rVV10 gives a two-dimensional crystal of orthorhombic InSbSe₃ (space group Cmc2₁, #36) (1 layer) a CBM depth below vacuum of 5.13 eV.
r²SCAN predicts that Ti substituting for Hf (7-fold site) in Hf5AgSn3 (space group P63/mcm) (1 in 20) has a ΔE_sub of 0.11 eV.
r²SCAN gives Mg2Pd5P2 (space group P4/mmm) a lattice parameter along the a axis of 4.052 Å and a cell parameter along the c axis of 8.388 Å.
r²SCAN gives tetragonal MgTmSn (space group I4/mmm, #139) an enthalpy of formation of -0.58 eV per atom.
SCAN+rVV10 gives I substituting for Se in WMoS3Se (space group P-3m1) (1 in 6) (remark: doubtful: the moment doesn't fit the electron count, so bands are partly filled on this k-mesh) a total magnetic moment per cell of 0.629 Bohr magnetons and a highest spin magnetic moment among all atomic sites of 0.148 Bohr magnetons.
r²SCAN predicts that a neutral Ru antisite on the Nb site in hexagonal NbRuGe (space group P6̄m2, #187) (36-atom cell, from the pure elements) (remark: doubtful) has an energy of formation of 1.10 eV.
r²SCAN predicts that Sb substituting for W in W2C (space group P-31m) (1 in 18) has a N(E) within ~0.4 eV of E_F of 0.491 states/eV per atom.
r²SCAN+D3(BJ) gives monoclinic Sr₃Ca₃Ga₄P₈ (space group C2, #5) (remark: doubtful: it includes the strain energy of another functional's geometry) an E_mix (ref. Sr₃Ga₂P₄ and Ca₃Ga₂P₄, both C2/c) of 8.63 meV atom⁻¹.
HSE06 gives a neutral Ge monovacancy (site 3 of 3) in triclinic ordered Sn₀.₅Ge₀.₅ (space group P1̄, #2) (24-atom cell, Ge-rich) (remark: doubtful: it includes the strain energy of another functional's geometry) an energy of formation of 2.06 eV.
vdW-DF3-opt2 predicts that palmierite-type Ba₃Nb₂O₈ (space group R3̄m, #166) has a theoretical maximum bandgap in the neighbourhood of the Fermi energy of 4.591 eV and a theoretical energy of the lowest unoccupied state relative to the highest occupied state of 4.591 eV.
r²SCAN gives triclinic Ba₂HgAsSb (space group P1̄, #2) a lattice parameter along the a axis of 4.765 Å, a b lattice parameter of 8.123 Å and a cell parameter along the c axis of 10.00 Å.
r²SCAN+rVV10 gives SrSn5Te6 (space group C2/m) a theoretical maximum bandgap in the neighbourhood of the Fermi energy of 0.511 eV and a theoretical energy of the lowest unoccupied state relative to the highest occupied state of 0.511 eV.
PBEsol predicts that Nb at the Zr position in cubic K₂ZrTaO₆ (space group Fm3̄m, #225) (1 in 4) has a N(E) within ~0.4 eV of E_F of 0.413 states/eV per atom.
HSE06 gives tetragonal YScN₂ (110) (space group I4₁/amd, #141) (13.3 Å film) a theoretical E_g^dir of 1.661 eV.
TASK predicts that tetragonal Y₄InSe₃ (space group I4/mmm, #139) has a N(E) within ~0.4 eV of E_F of 0.254 states/eV per atom.
r²SCAN predicts that Ni at the Co position in rhombohedral Nb₂Fe₃Co (space group R3̄m, #166) (1 in 4) has a N(E) within ~0.4 eV of E_F of 1.069 states/eV per atom, a spin polarization near E_F of 10.07 %, a total magnetic moment per cell of 35.83 Bohr magnetons and a highest spin magnetic moment among all atomic sites of 2.622 Bohr magnetons.
HSE06 predicts that O at the F position in cubic Fr₂NaTlF₆ (space group Fm3̄m, #225) (4.17% O) (remark: doubtful) has a theoretical maximum bandgap in the neighbourhood of the Fermi energy of 3.622 eV.
PBEsol+DMFT gives tetragonal Cu₂MnSiS₄ (space group I4̄2m, #121) a long-time d-shell moment in the paramagnet (maximum over sites) of 4.790 Bohr magnetons and a highest instantaneous on-site magnetic moment of the d electrons of 4.812 Bohr magnetons.
PBEsol+DMFT gives tetragonal BaPd₂Sb₂ (space group P4/nmm, #129) a long-time d-shell moment in the paramagnet (maximum over sites) of 0.023 Bohr magnetons, a highest instantaneous on-site magnetic moment of the d electrons of 0.690 Bohr magnetons and a quasiparticle mass enhancement factor m*/m_b of 1.016.
HISS gives tetragonal Mg₂SnSiAs₄ (100) (space group I4̄, #82) (15.0 Å film) a CBM depth below vacuum of 3.50 eV.
rVV10 predicts that a two-dimensional crystal of rhombohedral GeBi₂Se₄ (space group R3̄m, #166) (1 layer) has a theoretical VBM–CBM gap of 0.83 eV.
r²SCAN gives the (10-10) surface of Ti6Pb2O (space group P-3m1) (20.6 Å film) a N(E) within ~0.2 eV of E_F of 0.962 states/eV per atom.
HSE06 gives trigonal La₆Ag₂Zn (101̄0) (space group P3̄m1, #164) (14.1 Å film) (remark: doubtful) a N(E) within ~0.2 eV of E_F of 0.827 states/eV per atom.
mBEEF gives a neutral Mg monovacancy (site 1 of 3) in monoclinic Mg₃Zn₄S₇ (space group Cm, #8) (42-atom cell) a total magnetic moment per cell of 2 Bohr magnetons and a highest spin magnetic moment among all atomic sites of 0.330 Bohr magnetons.
AM05+U gives CaEuFe4Si4 (space group Cmmm) a N(E) within ~0.4 eV of E_F of 1.027 states/eV per atom, a spin polarization near E_F of -16.71 % and a highest spin magnetic moment among all atomic sites of 6.645 Bohr magnetons.
HSE06 gives rhombohedral Ba₂SrZn₂Ga₂ (112̄0) (space group R3̄m, #166) (6.7 Å film) an E_vac − E_F of 2.67 eV.
PBEsol gives orthorhombic Sr₃EuMg₄Bi₈ (space group Amm2, #38) an enthalpy of formation of -0.62 eV per atom.
rVV10 predicts that a neutral S monovacancy (site 2 of 4) in monoclinic Hf₃VS₈ (space group P2/m, #10) (24-atom cell) has a N(E) within ~0.4 eV of E_F of 0.478 states/eV per atom, a spin polarization near E_F of 50.37 %, a total magnetic moment per cell of 3.55 Bohr magnetons and a highest spin magnetic moment among all atomic sites of 1.230 Bohr magnetons.
PBEsol predicts that orthorhombic AgBiSF₂ (100) (space group Cmcm, #63) (5.7 Å film) has a γ_surf of 0.41 J/m2.
PBEsol predicts that tetragonal AgCu (110) (space group P4/mmm, #123) (4.1 Å film) has a γ_surf of 1.35 J/m2.
HSE06 predicts that Ni substituting for Rh (site 1 of 2) in Ti6Rh7Al16 (space group Fm-3m) (1 in 7) has a N(E) within ~0.4 eV of E_F of 0.341 states/eV per atom.
r²SCAN+SOC gives orthorhombic ZrIr₂Si (001) (space group Cmcm, #63) (10.3 Å film) a γ_surf of 2.98 J/m2.